Relaxed structures from a DFT study of interstitial O near the interface of amorphous HfO2 on amorphous Al2O3

They can include metastable forms and reference structures, such as a clean host or a free molecule. Learned potentials proposed many of the starting structures, and made any amorphous part.

A periodic cell (Al52Hf40O159, charge -1, net moment 1 μB), relaxed in HSE06:
251
Lattice="11 0 0 0 11 0 0 0 23.3476" pbc="T T T"
O 0.786 4.514 0.141
Hf 0.079 6.552 0.243
Hf 1.218 9.497 0.332
Hf 4.727 2.306 0.444
O 2.432 0.169 0.516
O 9.701 3.068 0.49
O 3.8 5.449 0.507
O 7.167 7.252 0.612
Hf 8.19 1.841 0.784
Hf 4.538 9.987 0.942
Hf 8.088 8.939 1.05
O 1.781 7.603 1.14
O 10.081 8.231 1.149
O 4.449 7.823 1.314
O 8.616 10.987 1.458
O 7.483 4.975 1.566
O 1.022 1.946 1.676
O 6.341 9.825 1.767
Hf 5.361 5.828 1.875
O 4.408 1.168 2.008
O 5.081 3.767 1.97
O 10.199 5.639 2.001
Hf 0.086 3.773 2.148
O 0.906 9.844 2.344
O 7.06 1.754 2.606
O 3.453 9.945 2.608
Hf 2.373 0.737 2.764
O 1.636 4.425 3.061
Hf 2.899 8.022 3.061
O 8.45 9.028 3.149
Hf 10.658 8.361 3.164
Hf 8.441 5.272 3.296
O 3.893 6.295 3.312
Hf 7.415 10.886 3.344
O 9.552 3.494 3.522
O 6.624 6.477 3.487
Hf 5.295 2.647 3.688
O 1.185 7.212 3.688
O 3.479 1.863 4.143
O 9.415 6.962 4.199
O 7.117 4.003 4.332
O 1.262 0.874 4.439
O 8.952 0.59 4.492
O 4.526 4.261 4.627
Hf 2.599 5.178 4.616
O 6.381 9.78 4.725
Hf 7.453 7.944 4.751
O 3.231 8.606 4.926
O 10.759 9.188 4.981
Hf 8.375 2.54 5.076
O 6.446 1.639 5.205
Hf 10.764 0.148 5.492
O 1.896 3.548 5.592
Hf 5.707 5.576 5.702
O 7.71 6.09 5.83
O 5.733 7.622 5.853
O 4.2 0.328 6.073
Hf 2.637 1.67 6.144
O 1.298 6.077 6.052
Hf 10.473 7.203 6.123
Hf 4.628 9.338 6.051
O 10.245 2.111 6.201
O 10.017 5.123 6.174
O 8.573 8.635 6.233
O 3.778 5.946 6.416
O 1.391 0.064 6.835
O 8.072 3.211 6.936
Hf 0.611 4.174 7.032
O 4.329 2.901 7.063
Hf 5.618 1.329 7.273
O 0.875 8.213 7.351
O 9.877 10.667 7.402
O 7.697 0.886 7.617
O 6.225 5.05 7.595
Hf 8.389 5.121 7.556
Hf 2.562 6.975 7.649
Hf 7.899 9.893 7.579
O 5.857 10.181 7.69
O 1.557 2.479 7.834
O 9.517 6.941 7.89
O 3.651 8.75 7.858
Hf 9.412 1.855 8.13
O 10.059 3.838 8.442
O 1.441 5.409 8.433
Hf 0.614 9.963 8.366
O 3.774 0.848 8.564
Hf 4.821 4.121 8.762
O 5.912 2.428 9.065
O 3.972 6.003 9.226
O 10.953 0.849 9.375
O 8.345 9.276 9.351
Hf 4.247 10.076 9.465
Hf 2.144 1.691 9.617
O 8.387 5.439 9.627
O 2.074 10.384 9.731
O 3.071 3.577 9.764
Hf 9.407 7.355 9.87
O 10.943 8.751 9.926
O 5.69 8.521 9.965
O 8.874 2.251 10.07
O 2.206 7.351 10.127
Hf 1.999 5.289 10.349
O 5.824 0.057 10.448
O 0.684 3.738 10.583
Hf 9.587 4.085 10.628
Hf 4.408 7.268 10.809
O 5.462 4.177 10.872
O 10.653 6.107 10.901
Hf 5.482 2.08 11.036
Hf 7.169 9.639 11.041
O 3.629 1.353 11.149
Hf 10.175 0.83 11.313
O 3.591 9.079 11.253
O 8.163 7.767 11.357
Hf 1.468 8.936 11.391
O 1.256 1.425 11.595
O 8.311 0.159 11.785
O 3.309 5.786 12.037
O 10.947 10.117 12.133
O 10.169 2.612 12.243
O 5.832 6.6 12.151
Al 0.856 3.148 12.265
O 9.109 4.859 12.521
Al 5.177 4.948 12.583
Al 2.725 1.127 12.693
O 6.642 1.92 12.652
Al 10.452 6.181 12.752
O 0.971 7.426 12.786
Al 7.355 7.338 12.924
O 4.689 3.111 13.039
O 0.813 4.862 13.046
O 6.777 9.105 12.953
O 2.094 10.357 13.213
Al 8.1 1.112 13.417
O 2.241 2.846 13.358
Al 2.409 6.565 13.488
O 4.227 0.535 13.568
O 8.992 6.996 13.743
O 9.782 0.579 13.801
O 6.614 4.495 13.793
O 3.449 8.02 13.919
Al 0.321 10.588 13.904
Al 8.329 4.292 14.015
Al 5.549 1.568 14.081
Al 3.572 9.923 14.223
O 4.513 5.563 14.318
O 8.582 2.61 14.384
O 6.887 0.369 14.545
Al 1.589 4.05 14.667
O 6.643 7.326 14.718
Al 6.759 9.588 14.67
O 0.899 1.14 14.844
Al 10.242 2.023 14.905
Al 4.819 7.316 14.866
O 2.06 5.779 15.066
Al 5.491 4.37 15.178
O 5.066 9.392 15.235
O 10.876 3.753 15.256
O 10.872 9.562 15.258
O 5.326 2.604 15.546
Al 8.378 7.248 15.539
O 8.22 9.147 15.597
O 8.512 5.103 15.675
O 3.113 10.795 15.747
Al 2.216 1.304 16.007
O 2.444 3.142 15.971
O 10.074 6.981 16.202
O 9.777 1.163 16.384
Al 10.333 5.132 16.39
Al 9.335 10.359 16.353
O 4.272 7.101 16.549
Al 0.086 8.377 16.539
Al 2.417 6.216 16.797
O 5.902 4.852 16.864
Al 4.357 10.203 16.945
O 1.67 7.852 17.17
Al 5.641 2.231 17.277
Al 7.697 4.832 17.315
O 0.837 5.404 17.306
O 7.474 6.948 17.333
O 7.331 2.855 17.442
O 5.409 0.536 17.572
Al 8.607 1.653 17.567
Al 5.694 7.433 17.597
O 10.35 9.62 17.648
O 8.04 10.992 17.576
O 2.55 1.498 17.717
Al 2.587 3.331 17.764
O 5.557 9.147 17.81
O 9.637 4.423 17.918
O 3.252 5.08 17.93
O 2.999 10.015 18.174
O 4.492 3.074 18.423
Al 4.971 4.893 18.447
Al 6.736 10.302 18.528
Al 2.148 8.616 18.685
O 1.203 3.469 18.93
Al 0.228 4.981 18.983
O 9.232 2.034 19.145
O 7.663 5.132 19.1
O 5.39 6.538 19.07
Al 2.734 0.464 19.218
Al 8.022 7.013 19.204
Al 10.719 10.331 19.224
O 7.571 8.89 19.372
O 0.9 0.583 19.527
O 9.723 6.981 19.508
Al 8.841 3.826 19.556
O 0.734 8.969 19.686
O 1.132 6.225 19.937
O 3.099 7.88 19.932
O 6.726 0.396 20.076
Al 1.031 2.245 20.185
O 2.787 1.95 20.268
O 5.359 4.433 20.256
Al 3.997 3.187 20.38
O 9.481 10.748 20.382
Al 8.289 1.248 20.491
O 10.293 4.223 20.524
Al 0.032 7.54 20.451
O 3.827 10.613 20.502
O 7.839 3.003 20.8
Al 2.718 6.281 20.756
Al 5.788 6.105 20.913
O 7.283 7.049 20.942
O 2.997 4.507 21.111
Al 7.272 8.79 21.104
Al 4.025 8.861 21.123
Al 5.314 0.3 21.243
O 5.096 2.245 21.414
Al 6.417 3.49 21.609
O 5.688 9.386 21.554
O 4.373 6.952 21.681
O 0.522 2.404 21.898
Al 9.562 10.63 22.126
O 0.103 8.071 22.166
O 8.506 1.021 22.286
Al 10.414 3.872 22.33
O 6.479 5.11 22.331
O 1.98 6.342 22.406
O 8.394 9.32 22.399
O 9.48 5.536 22.716
O 3.155 8.963 22.759
Al 2.539 4.568 22.886
O 0.09 10.941 22.889
O 5.185 0.415 23.026
O 2.86 2.809 23.233
Al 1.384 1.567 23.286
O 6.65 2.747 23.283
Al 7.809 5.73 23.313
Al 3.347 7.155 23.344

A periodic cell (Al52Hf40O159, charge -1, net moment 1 μB), relaxed in HSE06:
251
Lattice="11 0 0 0 11 0 0 0 23.3476" pbc="T T T"
Al 7.782 5.747 -0.002
Al 3.308 7.179 0.003
O 0.76 4.536 0.153
Hf 0.042 6.567 0.25
Hf 1.188 9.519 0.322
Hf 4.704 2.325 0.432
O 2.412 0.189 0.514
O 9.679 3.088 0.512
O 3.762 5.471 0.511
O 7.122 7.266 0.638
Hf 8.17 1.856 0.801
Hf 4.508 10.01 0.951
O 1.743 7.626 1.147
Hf 8.052 8.961 1.069
O 10.027 8.224 1.152
O 4.416 7.836 1.318
O 8.582 10.994 1.467
O 7.465 4.979 1.588
O 1.002 1.958 1.679
Hf 5.344 5.832 1.85
O 6.302 9.842 1.79
O 4.384 1.167 1.994
O 5.056 3.769 1.957
O 10.171 5.634 2.009
Hf 0.069 3.784 2.152
O 0.852 9.881 2.325
O 7.034 1.76 2.59
O 3.408 9.935 2.613
Hf 2.344 0.73 2.747
Hf 2.876 7.994 3.044
O 1.622 4.427 3.064
Hf 10.633 8.383 3.145
O 8.418 9.041 3.157
Hf 8.42 5.256 3.326
O 3.877 6.271 3.303
Hf 7.367 10.899 3.372
O 9.531 3.478 3.524
O 6.582 6.451 3.493
Hf 5.283 2.628 3.654
O 1.143 7.229 3.672
O 3.477 1.821 4.133
O 9.395 6.963 4.167
O 7.08 3.952 4.332
O 1.252 0.85 4.435
O 8.959 0.569 4.468
O 4.504 4.221 4.611
Hf 2.604 5.144 4.624
Hf 7.444 7.922 4.723
O 6.348 9.733 4.719
O 3.208 8.529 4.919
O 10.727 9.172 4.975
O 6.451 1.529 5.113
Hf 8.379 2.503 5.052
Hf 10.758 0.114 5.487
O 1.894 3.495 5.57
Hf 5.698 5.542 5.647
O 7.729 6.031 5.75
O 5.751 7.57 5.856
O 1.28 6.039 6.019
Hf 4.617 9.248 6.019
O 4.163 0.227 6.057
Hf 2.628 1.614 6.096
O 10.022 5.055 6.121
Hf 10.475 7.156 6.074
O 10.268 2.079 6.191
O 8.559 8.573 6.224
O 3.78 5.887 6.426
O 1.394 0.001 6.816
O 8.074 3.147 6.911
O 4.332 2.768 6.998
Hf 0.6 4.073 7.004
Hf 5.626 1.194 7.173
O 0.864 8.196 7.286
O 9.876 10.609 7.405
O 7.704 0.786 7.486
O 6.245 4.982 7.515
Hf 8.404 5.082 7.487
Hf 2.476 6.934 7.63
Hf 7.908 9.802 7.583
O 5.865 10.065 7.673
O 1.594 2.387 7.822
O 3.674 8.649 7.823
O 9.571 6.884 7.857
Hf 9.384 1.784 8.102
O 1.541 5.24 8.342
O 10.036 3.782 8.429
Hf 0.619 9.922 8.351
O 3.862 0.707 8.639
Hf 4.888 4.003 8.666
O 5.98 2.283 8.899
O 4.117 5.879 9.334
O 10.981 0.79 9.357
O 8.345 9.181 9.365
Hf 4.288 9.846 9.414
O 8.34 5.458 9.528
Hf 2.247 1.609 9.59
O 3.158 3.486 9.668
O 2.111 10.284 9.729
O 2.031 7.241 9.813
Hf 9.371 7.293 9.87
O 10.912 8.701 9.903
O 8.809 2.157 9.99
O 5.799 8.397 10.029
Hf 2.166 5.22 10.263
O 5.857 10.891 10.422
O 0.723 3.859 10.592
Hf 9.491 4.03 10.569
O 5.683 3.958 10.683
Hf 5.644 1.858 10.848
Hf 4.637 7.032 10.909
O 10.435 6.051 11.051
Hf 7.254 9.571 11.099
O 3.738 1.484 11.194
O 3.597 8.813 11.153
Hf 10.254 0.777 11.296
Hf 1.494 8.78 11.27
O 1.314 1.47 11.544
O 8.309 7.806 11.505
O 8.358 0.145 11.775
O 3.165 5.981 11.977
O 10.14 2.644 12.084
O 8.161 4.399 12.102
O 6.115 6.349 12.115
O 0.087 10.094 12.124
Al 0.835 3.172 12.224
Al 6.348 4.529 12.234
O 6.708 2.039 12.547
Al 2.789 1.242 12.705
Al 10.731 6.259 12.791
O 1.106 7.426 12.818
Al 7.454 7.245 13.002
O 6.795 9.049 13.01
O 0.569 4.742 13.143
Al 8.214 1.315 13.32
O 4.938 3.552 13.309
O 2.187 10.566 13.3
O 2.191 2.898 13.367
O 4.35 0.689 13.558
O 9.074 6.311 13.598
Al 2.77 6.647 13.629
O 9.907 0.724 13.694
Al 0.415 10.676 13.912
Al 5.641 1.774 14.049
Al 8.435 4.524 14.012
O 3.57 8.253 13.982
O 6.668 4.588 14.068
O 8.714 2.795 14.31
Al 3.668 10.099 14.26
O 7.015 0.542 14.467
O 4.359 5.914 14.479
Al 6.838 9.787 14.635
Al 1.506 4.116 14.684
O 6.766 7.277 14.755
O 0.892 1.206 14.98
Al 10.272 2.107 14.963
Al 4.91 7.544 15.013
Al 5.205 4.469 15.053
O 1.948 5.869 15.055
O 10.851 9.633 15.226
O 5.213 9.516 15.312
O 10.865 3.802 15.419
O 5.256 2.658 15.575
O 8.221 9.21 15.594
O 3.224 10.943 15.779
O 8.481 5.178 15.861
Al 8.207 7.326 15.886
Al 2.269 1.417 16.032
O 2.471 3.261 15.974
O 9.971 7.097 16.241
O 9.658 1.208 16.348
Al 9.313 10.421 16.368
Al 10.268 5.194 16.494
Al 0.055 8.462 16.52
O 4.245 7.339 16.664
Al 2.343 6.304 16.791
O 5.777 4.891 16.852
Al 4.356 10.329 17.041
O 1.626 7.948 17.159
Al 5.554 2.328 17.282
Al 7.522 4.704 17.288
O 0.791 5.531 17.346
O 7.272 2.876 17.44
O 7.323 7.181 17.457
O 8.005 0.006 17.608
Al 8.541 1.672 17.586
O 10.344 9.706 17.644
O 5.398 0.651 17.657
O 2.549 1.599 17.744
Al 2.576 3.433 17.775
Al 5.577 7.6 17.783
O 3.208 5.193 17.916
O 9.727 4.414 18.032
O 5.462 9.294 18.016
O 2.926 10.11 18.181
O 4.426 3.171 18.462
Al 4.909 4.981 18.453
Al 6.729 10.379 18.631
Al 2.108 8.69 18.687
O 1.24 3.552 18.971
Al 0.226 5.022 19.015
O 7.643 5.168 19.017
O 9.171 2.07 19.15
Al 2.696 0.542 19.242
O 5.309 6.586 19.163
Al 7.972 7.054 19.241
Al 10.695 10.405 19.235
O 0.864 0.669 19.527
O 7.55 8.952 19.452
Al 8.852 3.886 19.566
O 9.667 7.039 19.552
O 0.694 9.032 19.696
O 3.058 7.945 19.937
O 1.092 6.29 19.963
O 6.71 0.469 20.135
Al 1.015 2.321 20.212
O 2.763 1.994 20.322
O 5.366 4.466 20.283
Al 3.978 3.236 20.394
O 9.461 10.804 20.398
Al 8.277 1.312 20.529
Al 10.992 7.603 20.465
O 3.799 10.662 20.517
O 10.3 4.24 20.567
O 7.85 3.085 20.839
Al 2.679 6.338 20.767
Al 5.726 6.129 20.974
O 7.235 7.053 20.968
O 2.983 4.563 21.112
Al 3.984 8.914 21.134
Al 7.231 8.797 21.16
Al 5.284 0.344 21.264
O 5.071 2.288 21.438
Al 6.401 3.53 21.632
O 5.648 9.413 21.583
O 4.318 6.995 21.705
O 0.497 2.429 21.922
Al 9.535 10.654 22.137
O 0.082 8.117 22.185
O 8.49 1.051 22.307
Al 10.386 3.887 22.357
O 6.416 5.141 22.397
O 1.938 6.368 22.418
O 8.368 9.343 22.422
O 9.443 5.559 22.73
O 3.117 8.992 22.77
Al 2.508 4.595 22.887
O 0.066 10.969 22.893
O 5.167 0.436 23.038
O 2.835 2.837 23.232
Al 1.365 1.588 23.289
O 6.635 2.764 23.292

A periodic cell (Al52Hf40O159, charge -2), relaxed in HSE06:
251
Lattice="11 0 0 0 11 0 0 0 23.3476" pbc="T T T"
O 0.769 4.51 0.155
Hf 0.044 6.541 0.236
Hf 1.179 9.488 0.329
Hf 4.707 2.308 0.436
O 2.41 0.156 0.532
O 9.688 3.059 0.513
O 3.763 5.45 0.498
O 7.128 7.244 0.62
Hf 8.166 1.84 0.799
Hf 4.488 9.995 0.952
O 1.749 7.591 1.128
O 10.028 8.201 1.132
Hf 8.047 8.94 1.053
O 4.407 7.822 1.315
O 8.583 10.976 1.452
O 7.466 4.942 1.56
O 1.007 1.938 1.688
O 6.299 9.829 1.755
Hf 5.319 5.816 1.86
O 4.381 1.163 2.006
O 5.046 3.759 1.959
O 10.177 5.62 2.001
Hf 0.07 3.764 2.162
O 0.863 9.802 2.337
O 7.021 1.738 2.57
O 3.422 9.926 2.638
Hf 2.347 0.724 2.784
Hf 2.848 7.985 3.042
O 1.611 4.386 3.097
Hf 10.612 8.306 3.138
O 8.402 9.004 3.136
Hf 8.393 5.223 3.304
O 3.847 6.258 3.295
Hf 7.356 10.877 3.353
O 9.529 3.459 3.528
O 6.582 6.428 3.453
O 1.134 7.162 3.637
Hf 5.255 2.626 3.663
O 3.439 1.852 4.141
O 9.364 6.912 4.176
O 7.069 3.924 4.302
O 1.235 0.824 4.447
O 8.942 0.542 4.452
O 4.482 4.228 4.627
Hf 2.564 5.155 4.655
Hf 7.4 7.89 4.698
O 6.31 9.705 4.667
O 3.143 8.49 4.933
Hf 8.358 2.478 5.041
O 10.717 9.12 4.952
O 6.427 1.506 5.087
Hf 10.74 0.064 5.494
O 1.85 3.507 5.633
Hf 5.64 5.52 5.72
O 7.674 6.011 5.779
O 5.701 7.548 5.811
O 4.106 0.203 5.993
O 1.248 6.091 6.018
Hf 4.581 9.241 5.991
Hf 10.433 7.165 6.103
Hf 2.594 1.626 6.166
O 10.201 2.031 6.219
O 10.019 5.06 6.205
O 8.51 8.545 6.189
O 3.733 5.911 6.445
O 1.34 0.009 6.855
O 8.038 3.174 6.876
O 4.267 2.727 6.995
Hf 5.574 1.162 7.119
Hf 0.598 4.07 7.104
O 0.799 8.237 7.329
O 9.842 10.518 7.318
O 7.677 0.769 7.457
Hf 8.368 5.09 7.505
O 6.196 4.965 7.567
Hf 2.422 7.012 7.619
Hf 7.9 9.782 7.563
O 5.86 10.029 7.605
O 3.662 8.675 7.809
O 1.555 2.364 7.93
O 9.52 6.928 7.874
Hf 9.307 1.807 8.092
O 1.505 5.318 8.358
Hf 0.551 9.959 8.425
O 10.008 3.746 8.487
O 3.878 0.635 8.554
O 5.974 2.251 8.783
Hf 4.933 3.974 8.823
O 10.538 0.654 9.37
O 8.342 9.221 9.373
Hf 4.286 9.85 9.417
O 8.309 5.518 9.524
O 4.244 5.862 9.477
Hf 2.482 1.636 9.708
O 3.119 3.603 9.655
O 2.144 7.301 9.797
O 2.062 10.378 9.779
O 8.381 2.393 9.897
Hf 9.369 7.377 9.881
O 10.943 8.705 9.992
O 5.797 8.416 10.05
Hf 2.182 5.308 10.273
O 5.9 10.929 10.329
Hf 6.55 1.83 10.648
Hf 9.438 4.181 10.616
O 5.86 3.82 10.706
O 0.641 4.101 10.685
Hf 4.638 7.061 11.001
O 3.965 1.689 11.087
O 10.298 6.133 11.132
Hf 7.208 9.562 11.09
O 3.63 8.899 11.193
Hf 10.292 0.717 11.344
O 1.214 1.582 11.356
O 8.233 7.808 11.489
Hf 1.554 8.902 11.459
O 8.209 0.342 11.655
O 10.01 2.619 11.965
O 3.143 5.978 12.007
Al 0.71 3.19 12.181
O 8.179 4.489 12.178
O 6.071 6.268 12.161
O 10.978 10.069 12.187
Al 6.315 4.339 12.383
Al 3.562 2.202 12.7
O 6.806 2.248 12.657
O 1.094 7.378 12.83
Al 10.66 6.296 12.855
Al 7.403 7.21 12.995
O 6.778 9.06 13
O 2.125 3.112 13.26
O 4.77 3.371 13.316
O 0.276 4.696 13.264
O 2.077 10.106 13.275
Al 8.281 1.421 13.356
O 4.305 0.769 13.565
Al 2.773 6.625 13.646
O 9.92 0.737 13.686
O 9.011 6.441 13.695
O 3.675 8.175 13.925
Al 0.46 10.645 13.936
Al 5.709 1.754 14.068
O 6.701 4.602 14.145
Al 8.439 4.575 14.066
Al 3.625 10.097 14.159
O 7.062 0.533 14.417
O 8.812 2.85 14.362
O 4.323 5.823 14.499
Al 6.835 9.773 14.632
Al 1.455 4.149 14.69
O 6.733 7.293 14.761
O 0.946 1.212 14.897
Al 10.33 2.104 15.011
Al 5.177 4.35 14.969
Al 4.922 7.453 14.995
O 1.905 5.885 15.053
O 5.198 9.568 15.287
O 10.824 9.658 15.269
O 5.313 2.596 15.599
O 10.935 3.74 15.577
O 8.222 9.192 15.585
O 3.191 10.902 15.72
Al 8.244 7.29 15.826
O 2.535 3.259 15.903
O 8.532 5.178 15.902
Al 2.316 1.411 15.963
O 10.004 7.088 16.257
O 9.703 1.176 16.363
Al 9.323 10.393 16.366
Al 10.302 5.188 16.546
Al 0.065 8.459 16.539
O 4.244 7.314 16.646
Al 2.371 6.307 16.786
O 5.769 4.85 16.859
Al 4.376 10.302 16.953
O 1.646 7.951 17.154
Al 5.588 2.312 17.303
Al 7.499 4.719 17.281
O 0.831 5.54 17.374
O 7.345 7.142 17.426
O 7.307 2.871 17.459
O 8.002 0.006 17.588
Al 8.572 1.66 17.585
O 5.394 0.629 17.653
O 2.55 1.59 17.687
Al 2.592 3.417 17.729
Al 5.599 7.574 17.749
O 10.329 9.678 17.669
O 3.219 5.173 17.904
O 5.479 9.269 17.953
O 9.788 4.414 18.082
O 2.958 10.101 18.143
Al 4.912 4.962 18.441
O 4.428 3.144 18.459
Al 6.712 10.375 18.598
Al 2.14 8.692 18.675
O 1.284 3.526 18.967
Al 0.276 4.989 19.029
O 7.673 5.161 19.014
O 5.323 6.573 19.142
Al 2.718 0.532 19.193
O 9.199 2.05 19.153
Al 7.982 7.051 19.221
Al 10.71 10.389 19.239
O 7.534 8.946 19.425
O 0.882 0.655 19.499
Al 8.878 3.875 19.565
O 9.665 7.079 19.57
O 0.73 9.028 19.697
O 3.074 7.925 19.922
O 1.098 6.276 19.975
O 6.715 0.454 20.124
Al 1.036 2.296 20.208
O 2.782 1.961 20.302
O 5.37 4.453 20.262
Al 3.984 3.215 20.371
O 9.477 10.788 20.402
Al 8.284 1.295 20.519
Al 0.011 7.604 20.46
O 3.807 10.638 20.493
O 10.331 4.205 20.582
O 7.856 3.069 20.824
Al 2.693 6.32 20.761
Al 5.737 6.116 20.951
O 7.237 7.049 20.951
O 2.99 4.538 21.104
Al 7.234 8.792 21.137
Al 3.99 8.899 21.125
Al 5.282 0.329 21.252
O 5.078 2.272 21.42
Al 6.404 3.511 21.614
O 5.653 9.401 21.576
O 4.323 6.974 21.695
O 0.519 2.393 21.923
Al 9.535 10.643 22.142
O 0.099 8.105 22.183
O 8.489 1.04 22.299
Al 10.403 3.852 22.363
O 6.427 5.123 22.368
O 1.942 6.341 22.407
O 8.37 9.33 22.407
O 9.447 5.531 22.723
O 3.117 8.973 22.76
Al 2.512 4.57 22.877
O 0.062 10.951 22.909
O 5.14 0.422 23.029
O 2.841 2.813 23.232
Al 1.371 1.557 23.303
O 6.633 2.746 23.278
Al 7.781 5.725 23.329
Al 3.306 7.16 23.344
